| Crystal | Space group | System | Method | Remark | CBM effective mass [m_0] |
|---|---|---|---|---|---|
| ZnSc2O4 | R3m | - | DFT (PBEsol) | - | 0.44 |
| ordered Sn₀.₂₅Ge₀.₇₅O₂ | C2/m, #12 | - | DFT (r2SCAN) | - | 0.24 |
| TiSiO₄ | Cmmm, #65 | - | PBE+U | - | 0.90 |
| Ge₂PBr | Pmn2₁, #31 | 2D sheet, 1 layer | DFT (LDA) | - | 0.17 |
| Sn₂GeSiO₈ | C2/m, #12 | - | DFT (PBE) | - | 0.21 |
| Sn2SSe3 | Pc | sheet, 2 layers | TPSS | doubtful | 0.32 |
| 2H-WSSe | - | - | r²SCAN+rVV10 | - | 0.51 |
| MgCdSn2Si4O12 | C2 | - | DFT (PBEsol) | - | 0.74 |
| SrPbHfTiO₆ | Pmmm, #47 | - | LDA+U | doubtful | 0.74 |
| MgCd₄STe₄ | Cm, #8 | - | DFT (LDA) | - | 0.08 |
| Cd4TeSe2S | P-42m | - | DFT (r2SCAN) | - | 0.10 |
| stolzite (PbWO₄) | - | - | DFT (r2SCAN) | - | 1.02 |